formula; space group; case; method; remark; surface energy [J m⁻²]
(001) Rb3ReO5 surface; P21/c, no. 14; -; DFT (r2SCAN); -; 0.2
(321) Ba4Pd6Sb17 surface; I-43m, no. 217; -; DFT (r2SCAN); perhaps lowered by a distortion; 0.1
NiSc6N4; I4/mmm; (001) surface, no spin; DFT (r2SCAN); -; 1.3
(110) Sr3La4O9 surface; Cc, no. 9; -; DFT (r2SCAN); -; 1.0
ScMoBC; Cmcm; (131) surface; DFT-PBEsol; -; 2.3
(1-10) V7SbO20 surface; P1, no. 1; -; r²SCAN+rVV10; -; 0.6
(112) Cs2TiTe3 surface; Cmcm, no. 63; -; r²SCAN+rVV10; -; 0.3
(201) In3AsSe3 surface; Cm, no. 8; -; r²SCAN+rVV10; -; 0.6
(013) HoScHg surface; Pnma, no. 62; -; DFT (r2SCAN); -; 1.3
(401) ZnGaSnAs3 surface; C2221, no. 20; -; DFT (r2SCAN); -; 0.8
(001) Hg3Te2I2 surface; Cmm2, no. 35; -; r²SCAN+rVV10; may be polar; 0.3
(001) CuAl4As3Te2 surface; I-4m2, no. 119; -; DFT (r2SCAN); -; 0.4